We ran PBEsol on Cd₅SSe₃Te [R3m] (+2.4% uniaxial strain along [11-20]) and found that its volume is 28.7 Å³/atom.
When FeGa₂Si [P6₃/mmc] (-3.6% biaxial strain in the (0001) plane) is calculated with PET-OMat-S (machine-learned potential), the volume is 13.2 Å³/atom.